Calculated properties

Task: estimate the DFT (r2SCAN) result for an O atom (bonded to 3 In and 1 Zn; 3.06 Å from the defect) at an O vacancy holding two H (charge 0; as two H on metals; the missing O was bonded to 2 In, 1 Ga and 1 Zn; nearest metals In at 2.1 Å, In at 2.1 Å, Ga at 2.3 Å, Zn at 2.8 Å and Ga at 3.3 Å) in amorphous multicomponent oxide with In, Ga and Zn cations in a mole ratio of 3:1:2 (remark: such values missed their lab check; a learned potential made the glass; includes a lasting rearrangement of the glass).
Answer: nuclear quadrupole coupling constant C_Q of ¹⁷O 2.56 MHz and quadrupole asymmetry parameter η 0.27